Simulation summary

When In3GaTeSe3 (Pm) is calculated with EV93, the orientationally averaged effective hole mass (harmonic average) is 0.812 m_e.

We ran PET-OMat-S (machine-learned potential) on NiRu (P4/mmm) (lattice fixed to that of NiPt) (remark: without LO-TO splitting) and found that its highest phonon wavenumber at q = 0 (without LO–TO splitting) is 183 cm^-1.

We ran PBEsol on Mg3VRh4 (R-3m) and found that its mean atomic volume is 14.2 Å³/atom.

When PbMgSSe (P-4m2) (on the lattice of CdMgSSe) is calculated with PBEsol (remark: without LO-TO splitting), the highest phonon wavenumber at q = 0 (without LO–TO splitting) is 444 cm^-1.

When Sc2AlGa (P4/mmm) is calculated with PBEsol, the incompressibility is 81 GPa.

When Sc2AuAg (P4/mmm) is calculated with PBEsol, the DOS within ~0.2 eV of E_F is 0.803 states/eV per atom, the ⟨v_F⟩ is 4.181 10⁵ m/s, the shear modulus (VRH average) is 38.39 GPa, the polycrystalline Young's modulus (Hill) is 102.5 GPa, the C11 is 140.1 GPa and the C12 is 86.45 GPa.

We ran LDA on Cu3S2 (R32) (remark: doubtful: the average over energy may be far from the value at the Fermi level itself, and can even change the other way) and found that its DOS within ~0.2 eV of E_F is 0.966 states/eV per atom.

When InNiSb (F-43m) is calculated with vdW-DF3-opt2, the lowest optical-branch frequency at the BZ center (negative for an imaginary mode) is 137.1 cm^-1.